DFT results

Within WC, SnCu (P6/mmm) (remark: doubtful: it includes the strain energy of another functional's geometry) is found to have an energy relative to the P63/mmc structure of 105.9 meV/atom.
AuSn (Pm3̄m) was studied in HSE06 (remark: doubtful: it includes the strain energy of another functional's geometry), where its energy relative to the P63/mmc structure equals 179.3 meV/atom.